Simulation summary

| Formula | Space group | System | Functional | Remark | Result |
|---|---|---|---|---|---|
| TlAlNP | R3m | - | LDA | - | volume 16.8 Å3/atom |
| Mo2S9W | P-3m1 | - | PBE+U | - | calculated band gap Eg 0.00 eV |
| PbSn4Se5 | I4/mmm | +1.6% biaxial strain in the (001) plane, other dimensions held | optB88-vdW | doubtful: the gap is so narrow that the bands may be crossed or inverted | calculated direct gap Eg,dir 0.055 eV |
| Al3As2P | P3m1 | - | GFN1-xTB (tight binding) | - | bulk modulus B 68 GPa |
| SeTe3Zn4 | R3m | - | Stillinger-Weber (force field) | without LO-TO splitting | highest phonon wavenumber at q = 0 (without LO–TO splitting) 307 cm⁻¹ |
| MoC2 | I4/mmm | - | MACE-MPA-0 (machine-learned potential) | - | ΔEf 0.91 eV per atom |
| BiSbSeTe2 | - | free-standing 2D crystal, +1% biaxial strain in its plane | GGA-PBEsol | doubtful | E_vac − E_CBM 4.61 eV |
| CoRh | P-6m2 | - | LDA | - | electronic DOS in a window of about ±0.2 eV centered on the Fermi energy 1.586 states/eV per atom; mean Fermi velocity ⟨vF⟩ 2.855 10⁵ m/s; spin polarisation of the electronic states near the Fermi level 19.90 %; highest spin moment of any atom 1.485 Bohr magnetons |